Computed values

- decomposition of surface-bound SiH2(CH3)2 to surface-bound SiH(CH3)2 and hydrogen adatom on Pt(111): harmonic transition-state theory on rev-vdW-DF2 (remark: this method missed its lab check on barriers; it probably has a faster way to split; no saddle was found on the path; a reactant or product has no intact minimum) log10 of the site-normalized backward rate constant in s⁻¹ at unit coverages, 300 °C 0.1
- W at the Σ3(112)[1-10] symmetric tilt GB in fcc Cu, substituting for Cu, 3.19 solute atoms per nm²: LAK + Landauer transport (remark: the same calculation in r2SCAN missed its lab check on pure metals' clean boundaries; may not be converged) ΔRA relative to the clean boundary 1.02 fΩ m², Sharvin-corrected specific resistance 1.13 fΩ m², average electron reflection coefficient 56.1 %, Landauer conductance divided by cross-sectional area 0.4946 ×10¹⁵ S/m²